| crystal | case | functional | remark | result |
|---|---|---|---|---|
| gas-phase reaction InH3 + H2O → InH2(OH) + H2 | - | r²SCAN-D4//PBE0-D3(BJ) | not checked against measurements | 298 K reaction enthalpy -35.4 kJ/mol |
| gas-phase reaction Co(iPr-dad)2 → Co(CH3CH(CH3)NCHCHNH)(iPr-dad) + CH3CHCH2 | iPr-dad: 1,4-diisopropyl-1,4-diazabutadiene | RPBE//PBE0-D3(BJ) | not checked against measurements | ΔH<sub>r</sub>(T = 298 K) 28.5 kJ/mol |
| the gas-phase reaction SeH(NEt2) → Se + HNEt2 | - | ωB97M(2)//PBE0-D3(BJ) | not checked against measurements | 298 K reaction enthalpy 128.0 kJ/mol |
| the gas-phase abstraction AlH(CH3)2 + NH2 → AlH(CH2)(CH3) + NH3 | - | r²SCAN-D4//ωB97X-D3(BJ) | - | ΔH<sub>r</sub>(T = 298 K) -36.1 kJ/mol |